Compound	Symmetry	System	Theory	Remark	Perpendicular strain ε⊥ along the (101̄0) normal [%]
SnGe₃Te₄	#166	biaxial ε∥ = +2.4%, (101̄0) plane	DFT (PBEsol)	-	-1.730
AgCu₂Au	#156	biaxial ε∥ = -1.2%, (101̄0) plane	DFT (PBEsol)	doubtful	1.517
Nb2CN	R-3m	-1.5% biaxial strain in the (10-10) plane	DFT (PBEsol)	-	1.097
La₂Au₄CdGe	#166	biaxial ε∥ = +0.8%, (101̄0) plane	DFT (PBEsol)	-	-1.078